With r2SCAN, we obtain for BaNaBO$_{3}$ (C2/m) a D$_{calc}$ of 4.50 g/cm³ and an energy of cohesion of 5.71 eV/atom.
Calculations on HF in the presence of trifluoroacetic acid (TFA) at 120 °C and 1000 Pa with B3LYP-D3(BJ) (remark: the pressure is the additive's, beside 1,000 Pa of HF) yield an additive-assisted transition-state energy on nitride of -0.45 eV and an E$_{TS}$ (additive-assisted, on oxide) of 0.26 eV.
Calculations on platinum with successive overlayers of Co$_{3}$, Pd$_{1}$ and Cu$_{1}$ (strain −2%) with PBEsol yield a stored elastic energy (magnetic layer + capping layer) of 2.14 J/m2.
Calculations on a crystal of SnO with sodium doping of 10^19.72 per cm³, thermally annealed at 250 °C following 300 °C growth at anion share 1 under hydrogen at 10^−2 bar with VASP (PBEsol) (remark: hydrogen from H2 or its compound with the anion, whichever gives it the lower chemical potential) yield a log10 hole carrier concentration (cm-3) of 19.74, a log10(compensating charge concentration [cm^-3]) of 12.01 and a supersaturation in energy terms of 0.271 eV.
With DD-r²SCANH with spin-orbit coupling, we obtain for fergusonite LaNbO4 (C2/c) an offset of the lowest direct gap above the band gap computed with DD-r²SCANH of 0.08 eV.
Calculations on Hf$_{5}$Sn$_{2}$N$_{4}$ (hafnium tin nitride) (P$\bar{3}$m1) with r2SCAN yield a net magnetization of 0.0 μ_B/atom.
Calculations on beta-Li$_{3}$PO$_{4}$ with r2SCAN yield a self-trapping energy of the hole polaron of 0.95 eV and a position of the hole polaron level relative to the valence band edge of 2.61 eV.
Calculations on Na$_{5}$Ba$_{2}$Sb$_{3}$ (sodium barium antimonide) (I4/mmm) with HSE06 yield a calculated minimum vertical gap between the valence and conduction bands of 1.11 eV.
With LDA, we obtain for Mg$_{5}$Ni$_{3}$Si$_{4}$ (magnesium nickel silicide) (Pm) an E$_{form}$ of -0.3 eV/atom.
Calculations on Na$_{6}$MgCl$_{8}$ (sodium magnesium chloride) (Fm$\bar{3}$m) with r²SCAN+rVV10 yield a D$_{calc}$ of 2.19 g/cm³, a signed distance to the hull of all other phases (positive above) of -1 meV/atom and an energy of cohesion of 3.44 eV/atom.
With a fit to the RPA's screening (on r²SCAN's bands), we obtain for ordered Ga$_{1.125}$Al$_{0.875}$O$_{3}$ (P1) a screening wave vector of 1.46 Å⁻¹.
Calculations on the (001) surface of DyCo2B2 (I4/mmm) with PET-MAD (on structures that it relaxed, not DFT) yield an activation energy for dissociative chemisorption of N$_{2}$(g) (ML potential energies and geometries) of 0.44 eV.
With HSE06+D3, we obtain for MoSI (F$\bar{4}$3m) an E$_{form}$ of -0.7 eV/atom.
With r²SCAN+rVV10, we obtain for PdSiI$_{4}$ (I$\bar{4}$) a volume of 35 Å^3/atom.
With r²SCAN, with faces that a learned potential relaxed and DFT didn't, we obtain for TmS2 (P21/c) an E$_{f}$ (5 nm NP, from slabs relaxed by MLIP, not DFT) of -1.825 eV/atom.
With r2SCAN, we obtain for BaPtZn intermetallic (P4/nmm) a volume of 25 Å^3/atom.